First-principles data

We ran r²SCAN on orthorhombic Mg₃Pd₃Au₂ (Pmmm, No. 47) and found that its Pd 4d electron count per atom (filled states) is 9.6, its normalized first moment of the occupied Pd 4d projected density of states about EF is -2.85 eV, its Au 5d electron count per atom (filled states) is 9.8 and its normalized first moment of the occupied Au 5d projected density of states about EF is -4.99 eV.